## Li<sub>4</sub>AsF (space group Cmc2<sub>1</sub>)
r2SCAN meta-GGA results
As 4s orbital occupancy per atom: 1.7
centre of gravity of the occupied As 4s states with respect to the top of the valence band: -9.58 eV
As 4p orbital occupancy per atom: 4.9
centre of gravity of the occupied As 4p states with respect to the top of the valence band: -1.38 eV
F 2p orbital occupancy per atom: 5.8
centre of gravity of the occupied F 2p states with respect to the top of the valence band: -7.03 eV

## Cu<sub>3</sub>Sn (space group P6<sub>3</sub>/mmc)
r2SCAN meta-GGA results
EFG V<sub>zz</sub> (Cu): -0.79 ×10²¹ V/m²
asymmetry parameter η of the Cu EFG tensor: 0.57
magnitude of the Cu quadrupole coupling constant: 4.18 MHz
highest nuclear quadrupole resonance frequency of copper: 2.20 MHz
EFG V<sub>zz</sub> (Sn): -1.45 ×10²¹ V/m²
asymmetry parameter η of the Sn EFG tensor: 0.00